## Hf3TaN [Pm-3m]
HSE06 results
density of states N(E) averaged over approximately E_F ± 0.2 eV: 0.382 states/eV per atom

## Y2PtCuAl4 [Amm2], at the lattice parameters of Sc2PtCuAl4
optB86b-vdW results
density of states N(E) averaged over approximately E_F ± 0.2 eV: 0.281 states/eV per atom

## TiZrGe [I4/mmm], at the lattice parameters of TiVGe
HSE06 results
density of states N(E) averaged over approximately E_F ± 0.2 eV: 0.367 states/eV per atom

## YZrSnC [P-6m2], at the lattice parameters of ScZrSnC
GGA-PBEsol results
density of states N(E) averaged over approximately E_F ± 0.2 eV: 0.280 states/eV per atom